Computed values

amorphous ternary oxide containing indium and zinc in a mole ratio of 5 to 1, O atom (bonded to 2 In and 1 Zn; 3.63 Å from the defect) at an O vacancy holding one H (charge +1; as H on metal; the missing O was bonded to 4 In; nearest metals In at 2.0 Å, In at 2.4 Å, In at 2.5 Å, In at 2.7 Å and Zn at 3.1 Å) by LAK on r2SCAN geometries (remark: such values missed their lab check; a learned potential made the glass) => quadrupole coupling C_Q of ¹⁷O 4.79 MHz
amorphous ternary oxide containing indium and gallium in a mole ratio of 1 to 5, O atom (bonded to 1 In and 2 Ga; 3.32 Å from the defect) at an O vacancy (charge +2; the missing O was bonded to 3 Ga; nearest metals Ga at 1.9 Å, Ga at 1.9 Å, Ga at 2.0 Å, Ga at 3.5 Å and Ga at 3.6 Å) by r2SCAN (remark: such values missed their lab check; a learned potential made the glass) => quadrupole coupling C_Q of ¹⁷O 5.60 MHz, field-gradient asymmetry η 0.36
amorphous In-Ga-Zn oxide (In:Ga:Zn = 10:1:1), O atom (bonded to 4 In; 3.25 Å from the defect) at an O vacancy with one H 3.1 Å away (charge -1; as H on metal; the missing O was bonded to 4 In; the metals nearest to the vacant site are In at 1.7 Å, In at 1.9 Å, In at 2.2 Å, In at 3.1 Å and In at 3.7 Å) by r2SCAN (remark: such values missed their lab check; a learned potential made the glass; it may ionize in a larger cell; metals trap two of the electrons, and in HSE06 such forms are almost never as stable as charge +1) => quadrupole coupling C_Q of ¹⁷O -1.95 MHz, field-gradient asymmetry η 0.85
amorphous mixed oxide of indium, gallium and zinc in the atomic proportions 3:2:1, O atom (bonded to 1 In, 1 Ga and 1 Zn; 3.72 Å from the defect) at an O vacancy (charge +2; the missing O was bonded to 1 Ga and 3 Zn; nearest metals Zn at 2.4 Å, Zn at 2.5 Å, Zn at 2.6 Å, Ga at 2.7 Å and In at 3.1 Å) by LAK on r2SCAN geometries (remark: such values missed their lab check; a learned potential made the glass) => quadrupole coupling C_Q of ¹⁷O 4.54 MHz